Calculated properties

Crystal; Space group; System; Method; Remark; Result
4H-silicon carbide; P6_3mc; N at an interstitial site, in the lowest form on its migration path; r²SCAN; "a rival form or path lies close; not checked against measurements"; relaxation volume ΔV_rel of the 0 charge state 11.5 Å^3
diamond cubic silicon; -; Ir at an interstitial site, in its lowest form at each charge; DD-r2SCAN; -; "relaxation volume ΔV_rel of the 0 charge state 11.9 Å^3; lowest (most negative or least positive) strain derivative of the formation energy among defect orientations, (001) biaxial tension, q = 0 -106 meV/%; maximum dE_f/dε over defect orientations for biaxial tensile strain in the (001) plane, charge state 0 -65 meV/%; dE_f/dε for uniaxial stress ∥ [110] (ε > 0 in tension, q = 0, min. over orientations) -66 meV/%; strain sensitivity of the defect formation energy under [110] uniaxial tensile stress, signed maximum over orientations (q = 0) -14 meV/%"